Simulation summary

[SevenNet-l3i5 (machine-learned potential)] NaAu7O4 in C2/m: bulk modulus = 64 GPa
[PET-OMat-S (machine-learned potential)] Pb3C2Ge in No. 156: bulk modulus = 53 GPa
[MACE-MPA-0 (machine-learned potential)] Si in Ia-3: bulk modulus = 67 GPa [expt.: bulk modulus = 117 GPa (Si-III (bc8), pressure derivative fixed at 5, compression)]
[PET-OMat-S (machine-learned potential)] Ta2NbGe3 in No. 164: bulk modulus = 141 GPa
[DFT (LDA)] Cu in No. 225: bulk modulus = 190 GPa [expt.: bulk modulus = 140 GPa (fcc)]
[DFT-PBE] L12 Pt3Pb: bulk modulus = 173 GPa
[MACE-MPA-0 (machine-learned potential)] LaYAl2O6 in No. 164: bulk modulus = 148 GPa
[MACE-MPA-0 (machine-learned potential)] Ga3InO6 in R3: bulk modulus = 178 GPa